First-principles data

When NbN (phase not stated) is measured, the work function is 3.92 eV. With PBE, we obtain for the (10-10) surface of δ′-NbN (P63/mmc) (5.2 Å film) a workfunction of 3.6 eV.

With PET-OMAD-S (machine-learned potential), we obtain for In4AlP2As3 (Cm, monoclinic) a K0 of 61 GPa.

Calculations on MgCdZnCuO4 (Pm, monoclinic) with LDA yield a magnetic moment of 0.1 Bohr magnetons per atom.

Calculations on HgMg3S2Se2(11-20) (P3m1, trigonal) (4.1 Å film) with HSE06@PBE yield an E_vac − E_VBM of 6.7 eV.

Calculations on a neutral S antisite on the Se site (S_Se) (site 7 of 7) in W3MoSSe7 (P3m1, trigonal) (36-atom cell) with HSE06@PBE yield a calculated widest DOS gap near the Fermi level EF of 1.201 eV and a calculated energy gap between occupied and unoccupied states of 1.201 eV.

Calculations on the (010) surface of WMoGe2Si2 (Amm2) (7.0 Å film) with r²SCAN+SOC yield a calculated band-gap energy of 0.0 eV.

Calculations on Ca8SCl15 (Cm) (middle pair) with r²SCAN+D3(BJ)-ATM (remark: doubtful: the cells may differ in a second way, such as a distortion that only some of them made, so their differences needn't come from the stated change) yield a pair interaction energy (negative = attractive) of -3.717 eV.

Calculations on the (010) surface of HfTiSi4 (Amm2) (5.4 Å film) with PBE yield an average DOS within approximately ±0.2 eV of the Fermi level of 0.765 states/eV per atom.